Calculated properties

## Sc2Te3 (P-31c), at 300 K
r2SCAN+rVV10 results
a-axis phonon thermal conductivity κ_ph: 3.6 W m⁻¹ K⁻¹
b-axis lattice thermal conductivity: 3.6 W m⁻¹ K⁻¹
c-axis lattice thermal conductivity: 2.9 W m⁻¹ K⁻¹

## Ag2AlBS4 (I-4)
r2SCAN meta-GGA results
remark: signs depend on the cell's orientation
Pockels tensor component r41 (electronic part): -0.78 pm/V
Pockels tensor component r63 (electronic part): -0.72 pm/V
Pockels tensor component r51 (electronic part): 0.28 pm/V
Pockels tensor component r13 (electronic part): 0.26 pm/V

## LaInS3 (P21/m), at 600 kelvin
r2SCAN+rVV10 results
v_median of heat carriers along the axis of largest κ: 2.1 km s⁻¹
median τ of heat-carrying phonons along the κ_max direction: 7.1 ps

## LaMgGa (P-62m)
HSE06 + SOC results
a-axis electrical conductivity per relaxation time σ/τ of the undoped material at 300 K: 13 ×10¹⁸ per Ω m s
a-axis electrical conductivity per relaxation time σ/τ of the undoped material at 600 K: 16 ×10¹⁸ per Ω m s
a-axis electrical conductivity per relaxation time σ/τ of the undoped material at 900 K: 21 ×10¹⁸ per Ω m s
σ_c/τ (undoped, 300 K): 38 ×10¹⁸ per Ω m s
σ_c/τ (undoped, 600 K): 47 ×10¹⁸ per Ω m s
σ_c/τ (undoped, 900 K): 58 ×10¹⁸ per Ω m s

## SrMgNi(PO4)2 (P-1), at 600 K
r2SCAN+U results
median phonon mean free path for heat conduction: 11 nm
thermal-conductivity-weighted median phonon group velocity: 3.3 km s⁻¹
median lifetime of heat-carrying phonons: 3.1 ps

## Hf2SeS3 (P-3m1), at 300 kelvin
r2SCAN+rVV10 results
cubic anharmonic force as a percentage of the harmonic force at classical thermal displacements: 17
100 × τ_4ph⁻¹/τ_total⁻¹ for heat-carrying modes: 7
percentage contribution of tunneling to thermal conductivity: 3

## rutile MnF2
r2SCAN+U results
specific heat at constant volume at 298 K: 0.708 J/(g K)

## oP10-CrB4
r2SCAN meta-GGA results
root-mean-square displacement of chromium atoms along a at 298 K: 0.041 Å
rms displacement u_rms of Cr along [010] at T = 298 K: 0.037 Å
root mean square atomic displacement (Cr, ∥ c, 298 K): 0.043 Å
root-mean-square displacement of boron atoms along a at 298 K: 0.061 Å
rms displacement u_rms of B along [010] at T = 298 K: 0.055 Å
root mean square atomic displacement (B, ∥ c, 298 K): 0.060 Å